Simulation summary

optB88-vdW//rev-vdW-DF2 predicts that the reaction MoH2* + H* → MoH* + H2* on Mo(110) (remark: the same calculation in rev-vdW-DF2 missed its lab check; only an estimate, as no saddle converged) has a ΔE‡ from the separately adsorbed reactants of 1.23 eV.

RPBE//rev-vdW-DF2 predicts that the reaction of adsorbed cyclo[CCHCHCHCHCH] with adsorbed O to adsorbed cyclo[CCCHCHCHCH] and OH on Ru(0001) has a ΔE‡ from the separately adsorbed reactants of 1.72 eV.

rev-vdW-DF2 gives the conversion of adsorbed CH2CHCH(CH2)O and adsorbed oxygen into adsorbed CH2CH(O)CHCH and adsorbed OH on Ir(111) (remark: this method missed its lab check) a ΔE‡ from the separately adsorbed reactants of 1.39 eV.

RPBE//rev-vdW-DF2 predicts that the surface reaction CoCl2* + SiI3* ⟶ CoCl* + SiClI3* on the Co/Si-terminated CoSi(100) slab (remark: only an estimate, as no saddle converged; further bonds break past the saddle) has a ΔE‡ from the separately adsorbed reactants of 0.65 eV.

rev-vdW-DF2 gives the reaction NH2* + O* → NH* + OH* on the Al/Ni-terminated NiAl(110) surface (remark: this method missed its lab check; a lower minimum lies just before the saddle) a ΔE‡ from the separately adsorbed reactants of 1.03 eV.

rev-vdW-DF2 predicts that the reaction Cu(acac)2* + O* → Cu(acac)* + CH3C(O)2CHC(CH3)O* on Cu(111) (acac: acetylacetonate) (remark: this method missed its lab check; the saddle is only one stage's, and another may be higher; DFT didn't follow the whole path) has a ΔE‡ from the separately adsorbed reactants of 0.78 eV.

rev-vdW-DF2 predicts that the reaction Rh(acac)3* + H* → Rh(acac)2* + Hacac* on Rh(211) (Hacac: acetylacetone (enol), acac: acetylacetonate) (remark: this method missed its lab check; the saddle is only one stage's, and another may be higher; DFT didn't follow the whole path) has a ΔE‡ from the separately adsorbed reactants of 1.52 eV.

r2SCAN+rVV10//rev-vdW-DF2 gives the surface reaction RhCl3* + AlCl2* ⟶ AlCl3* + RhCl2* on the Al/Rh-terminated RhAl(110) slab (remark: the same calculation in rev-vdW-DF2 missed its lab check; the path may rise further; only an estimate, as no saddle converged) a ΔE‡ from the separately adsorbed reactants of 0.39 eV.

RPBE//rev-vdW-DF2 gives the reaction CH3N(CH)CH3* + O* → CH3N(C)CH3* + OH* on W(110) a ΔE‡ from the separately adsorbed reactants of 1.19 eV.

RPBE//rev-vdW-DF2 gives the surface step MoOCl4* + H* ⟶ MoOCl3* + HCl* on tetragonal MoSi2(112) terminated by Si (remark: the surface itself rearranges; further bonds break past the saddle) a ΔE‡ from the separately adsorbed reactants of 2.04 eV.

r2SCAN+rVV10//rev-vdW-DF2 predicts that the conversion of adsorbed CH3N(CH2)CHCN(CH3)CH3 and adsorbed oxygen into adsorbed CH3N(CH)CHCN(CH3)CH3 and adsorbed OH on Co(0001) (remark: the same calculation in rev-vdW-DF2 missed its lab check; its magnetic state may differ from rev-vdW-DF2's) has a ΔE‡ from the separately adsorbed reactants of 1.19 eV.